crystal & space group & system & functional & vacuum work function [eV] \\
\hline
niobium arsenide (Nb$_{3}$As) & P4$_{2}$/n & (1 1 0) facet & r2SCAN & 3.42 \\
scandium titanium nitride (Sc$_{2}$Ti$_{2}$N$_{3}$) & C2/m & (1 0 1) facet & r2SCAN & 2.96 \\